| Compound | System | Theory | Remark | Result |
|---|---|---|---|---|
| CoCp(CO)2 adsorbed on bare anatase TiO2(101) | coverage 0.86 per nm², intact | r²SCAN+rVV10 | - | shortest bond from adsorbate O to surface Ti 2.39 Å; largest change in Co-C bond length on adsorption -0.043 Å; largest change in C-C bond length on adsorption 0.036 Å; largest change in C-O bond length on adsorption 0.015 Å |
| amorphous HfO2 with 6.7 OH per nm² | surface Hf atom (bonded to 6 O, and to S of the adsorbate; 3.3 Å below the adsorbate-free surface's top heavy atom) beside intact adsorbed H2S, coverage 0.84 per nm² | r²SCAN+rVV10 | one small patch, and a learned potential made the glass | shortest bond length Hf-O 1.99 Å; longest bond length Hf-O 2.26 Å; bond length Hf-S (to the adsorbate) 3.04 Å |